Simulation summary

[RPBE on r2SCAN geometries] tantalum monocarbide (Fm-3m, cubic), Al impurity, chemical potentials bounded by the elemental phases or spontaneous vacancy formation, competing compounds not considered (remark: the same calculation in r2SCAN missed its lab check): equilibrium activation energy for diffusion by the Ta vacancy mechanism, relative to its most stable site (Ta-rich limit) = 7.38 eV, equilibrium E_a for C-vacancy-assisted diffusion from the ground-state site, Ta-rich = 6.44 eV, equilibrium E_a for Ta-vacancy-assisted diffusion from the ground-state site, C-rich = 6.97 eV, equilibrium activation energy for diffusion by the C vacancy mechanism, relative to its most stable site (C-rich limit) = 7.69 eV
[RPBE on r2SCAN geometries] ditantalum carbide (P-3m1, trigonal), Mo impurity, chemical potentials bounded by the elemental phases or spontaneous vacancy formation, competing compounds not considered (remark: the same calculation in r2SCAN missed its lab check): equilibrium activation energy for diffusion by the Ta vacancy mechanism, relative to its most stable site (Ta-rich limit) = 8.20 eV, equilibrium E_a for Ta-vacancy-assisted diffusion from the ground-state site, C-rich = 7.21 eV